Simulation summary

| crystal | symmetry | system | method | remark | result |
|---|---|---|---|---|---|
| Zr5Ni4Al | P4/m | uniaxially strained by +1.6% along [110] | LDA | - | electronic density of states near the Fermi level (within about 0.2 eV) 0.707 states/eV per atom |
| Ti3Ru2Al | P4/mmm | cell parameters taken from Ti3Cu2Al | vdW-DF-cx | - | electronic density of states near the Fermi level (within about 0.2 eV) 0.852 states/eV per atom |
| Co5Al4Sn | P4/mmm | - | HISS | - | electronic density of states near the Fermi level (within about 0.2 eV) 0.153 states/eV per atom |
| Pd2CdIn5 | Amm2 | - | r2SCAN | - | electronic density of states near the Fermi level (within about 0.2 eV) 0.339 states/eV per atom |
| VW2 | I4/mmm | - | TPSS | - | electronic density of states near the Fermi level (within about 0.2 eV) 0.449 states/eV per atom; avg. Fermi velocity vF 6.855 10⁵ m/s |
| Ca2Pt2Hg | Immm | - | HSE06 | - | electronic density of states near the Fermi level (within about 0.2 eV) 0.335 states/eV per atom; Voigt–Reuss–Hill shear modulus 29.53 GPa; E_Hill 78.77 GPa; Poisson's ratio (Voigt–Reuss–Hill average) 0.334; polycrystalline longitudinal sound velocity 3.461 km s⁻¹; transverse elastic wave velocity in the polycrystal 1.728 km s⁻¹ |
| Sr4AgCu3 | Pmm2 | +1% strain along the [100] axis, no transverse cell relaxation | PBEsol | - | electronic density of states near the Fermi level (within about 0.2 eV) 0.553 states/eV per atom; energy relative to the unstrained structure 0.277 meV/atom; axial stress under uniaxial loading (tensile positive) 0.448 GPa |
| Cr3Si-type trimolybdenum silicide | - | - | HSE06 | doubtful | electronic density of states near the Fermi level (within about 0.2 eV) 0.372 states/eV per atom |
| Pt7Co | Fm-3m | - | HSE06 | - | electronic density of states near the Fermi level (within about 0.2 eV) 0.510 states/eV per atom; degree of spin polarisation around EF -13.00 %; maximum local spin moment 2.518 μB |
| Zn2LaSi2 | P4/mmm | - | vdW-DF2 | - | electronic density of states near the Fermi level (within about 0.2 eV) 0.324 states/eV per atom |
| SmZn2Ge2 | I4/mmm | cell parameters taken from SmAg2Ge2 | PBEsol | - | electronic density of states near the Fermi level (within about 0.2 eV) 2.260 states/eV per atom; degree of spin polarisation around EF 85.19 %; maximum local spin moment 5.520 μB |
| Hf3Nb3Pt2 | Pmm2 | uniaxially strained by -3% along [010] | HSE06 | - | electronic density of states near the Fermi level (within about 0.2 eV) 0.389 states/eV per atom; energy relative to the unstrained structure 17.00 meV/atom; axial stress under uniaxial loading (tensile positive) -10.21 GPa |
| W2Ru5Ni | Amm2 | ε_biax = -2% in the (001) plane | r²SCAN+SOC | - | electronic density of states near the Fermi level (within about 0.2 eV) 0.616 states/eV per atom |
| HfV2N | P4/nmm | - | PBEsol | - | electronic density of states near the Fermi level (within about 0.2 eV) 0.797 states/eV per atom |
| Hf2Al2C3 | C2/m | - | WC | - | electronic density of states near the Fermi level (within about 0.2 eV) 0.288 states/eV per atom |
| LaCoH5 | Immm | under 4 GPa pressure | TASK | - | electronic density of states near the Fermi level (within about 0.2 eV) 0.083 states/eV per atom |
| Ti3HfCN3 | P4/mmm | +4.5% strain along the [110] axis, no transverse cell relaxation | PBEsol | - | electronic density of states near the Fermi level (within about 0.2 eV) 0.398 states/eV per atom; energy relative to the unstrained structure 31.75 meV/atom; axial stress under uniaxial loading (tensile positive) 21.08 GPa |
| Zr2AgNi3In2 | P-4m2 | - | PBEsol | - | electronic density of states near the Fermi level (within about 0.2 eV) 0.664 states/eV per atom |
| Pd5Zn4Al | P4/mmm | - | HSE06 | - | electronic density of states near the Fermi level (within about 0.2 eV) 0.255 states/eV per atom |
| NbWMoS6 | P3m1 | - | rVV10 | - | electronic density of states near the Fermi level (within about 0.2 eV) 0.318 states/eV per atom; Voigt–Reuss–Hill shear modulus 34.59 GPa; E_Hill 86.56 GPa; c11 200.0 GPa; c12 59.05 GPa; c13 14.91 GPa |
| BaLaTi2O6 | P4/mmm | under 20 GPa pressure | SCAN | - | electronic density of states near the Fermi level (within about 0.2 eV) 0.239 states/eV per atom |
| Ba2RhPdSn4 | Amm2 | under 3 GPa pressure | LDA | - | electronic density of states near the Fermi level (within about 0.2 eV) 0.438 states/eV per atom |
| Pt5Co2Sn | I4/mmm | - | LDA | - | electronic density of states near the Fermi level (within about 0.2 eV) 0.944 states/eV per atom; degree of spin polarisation around EF -52.87 %; maximum local spin moment 1.784 μB |
| ScNi2Cd | Fm-3m | - | LDA | - | electronic density of states near the Fermi level (within about 0.2 eV) 0.703 states/eV per atom; avg. Fermi velocity vF 4.687 10⁵ m/s; Voigt–Reuss–Hill shear modulus 41.81 GPa; E_Hill 115.5 GPa; c11 179.8 GPa; c12 152.0 GPa |
| Sc3TaCo4 | P4/mmm | +2% biaxial strain in the (001) plane, other dimensions held | r2SCAN | - | electronic density of states near the Fermi level (within about 0.2 eV) 0.915 states/eV per atom; energy relative to the unstrained structure 11.87 meV/atom; mean in-plane normal stress in the tension-positive convention 6.343 GPa |
| Nb5Mn | P4/mmm | uniaxially strained by -1% along [100] | r2SCAN | - | electronic density of states near the Fermi level (within about 0.2 eV) 0.911 states/eV per atom; energy relative to the unstrained structure 0.892 meV/atom; axial stress under uniaxial loading (tensile positive) -1.835 GPa |
| UNiGa5 | P4/mmm | - | TM | not the ground state | electronic density of states near the Fermi level (within about 0.2 eV) 0.720 states/eV per atom; degree of spin polarisation around EF 34.98 % |
| LaNiRuIn2 | P4/nmm | - | vdW-DF | - | electronic density of states near the Fermi level (within about 0.2 eV) 0.532 states/eV per atom |
| Ba2InSbP | P21/m | under 0.5 GPa pressure | HSE06 | - | electronic density of states near the Fermi level (within about 0.2 eV) 0.344 states/eV per atom |
| ReFe4Co4Ni | P4mm | - | OFR2 | - | electronic density of states near the Fermi level (within about 0.2 eV) 0.831 states/eV per atom; degree of spin polarisation around EF -49.33 %; maximum local spin moment 2.813 μB |
| HfV2CrN4 | Cmmm | cell parameters taken from TiV2CrN4 | r2SCAN | - | electronic density of states near the Fermi level (within about 0.2 eV) 0.552 states/eV per atom; degree of spin polarisation around EF 58.60 %; maximum local spin moment 2.672 μB |
| CaTiN2 | I41/amd | - | MS0 | - | electronic density of states near the Fermi level (within about 0.2 eV) 0.018 states/eV per atom |